Computed values

With r2SCAN, we obtain for Be2Si2P3As in P1, No. 1 (P1 order with 58% unlike pairs) an average electron effective mass of 0.30 m₀.